Computed values

pyrochlore Zr2Y2O7, -2.4% biaxial strain in the (001) plane, other dimensions held by PET-OMat-S+D3(BJ) (machine-learned potential) => elastic strain energy 19.86 meV/atom, average in-plane stress (σxx + σyy)/2 (tensile > 0) -10.75 GPa
NbYO4 (space group I-4m2), +2% uniaxial strain along [110] by GGA-PBEsol => a-axis length 4.009 Å, c lattice constant 10.88 Å, crystallographic density Dx 4.669 g/cm3, average nearest-neighbor distance ⟨dNN⟩ 2.009 Å, minimum first-shell distance around Y 2.146 Å, maximum first-shell bond length around yttrium 2.146 Å [experiment: unstrained NbYO4 (β-fergusonite, C2/c): density 5.57 g/cm³ (calculated from cell)]
Fe11Mn6Ho2 (space group R-3m) by GGA-PBE => enthalpy of formation 0.01 eV atom⁻¹
B3 BeS by GGA-PBE => direction-averaged optical dielectric constant 5.261, long-wavelength index of refraction (isotropic average) 2.294, optical birefringence (extraordinary minus ordinary) 0.000
GeTiO4 (space group Cmmm) by PBE0 => computed band gap Eg 3.55 eV
AlInPAs (space group Pmm2) by GW (G₀W₀@PBE) => computed lowest direct band-gap energy E_dir 1.764 eV
ZrSiC2 (space group P63mc), +0.75% biaxial strain in the (0001) plane by GGA-PBE => computed lowest direct band-gap energy E_dir 0.956 eV
WNbTe4, 2D sheet, +0.75% uniaxial strain in its plane, at right angles to a shortest lattice vector by GGA-PBEsol => work function 5.00 eV